When SrRhGa (P4/nmm) is calculated with HSE06, the DOS within ~0.2 eV of EF is 0.174 states/eV per atom. We ran HISS on LaPt₂SnP (P4/nmm) and found that its DOS within ~0.2 eV of EF is 0.419 states/eV per atom. When the BaNiAuP(1 0 1) surface (P4/nmm) (11.0 Å film) is calculated with r2SCAN+SOC, the DOS within ~0.2 eV of EF is 0.537 states/eV per atom. We ran MS-B86bl on the (100) surface of SrRh2SiAs (I4mm) (6.2 Å film) and found that its DOS within ~0.2 eV of EF is 0.499 states/eV per atom.